{"formula": "cubic Sr2TiGeO6", "sg": "Fm-3m, No. 225", "xc": "SOGGA", "remark": "doubtful", "mean electron mass [electron masses]": 1.41}
{"formula": "cubic Ba4PoTe3", "sg": "Pm-3m, No. 221", "xc": "DFT (r2SCAN)", "mean electron mass [electron masses]": 0.38}
{"formula": "monoclinic Li2Ga2STe3", "sg": "C2, No. 5", "xc": "DFT (r2SCAN)", "remark": "doubtful", "mean electron mass [electron masses]": 0.51}
{"formula": "orthorhombic Ag2PdS2", "sg": "Cmc2_1, No. 36", "xc": "HSEsol", "mean electron mass [electron masses]": 0.27}
{"formula": "LiAlSe2", "sg": "P-4m2", "xc": "PBEsol+SOC", "mean electron mass [electron masses]": 0.21}
{"formula": "tetragonal magnesium gallium selenide", "sg": "P-42m, No. 111", "xc": "DFT-LDA", "mean electron mass [electron masses]": 0.15}
{"formula": "rhombohedral CaBi2S4", "sg": "R-3m, No. 166", "xc": "mBEEF", "mean electron mass [electron masses]": 0.34}
{"formula": "cubic LiZrPdGa", "sg": "F-43m, No. 216", "xc": "DFT (r2SCAN)", "mean electron mass [electron masses]": 1.14}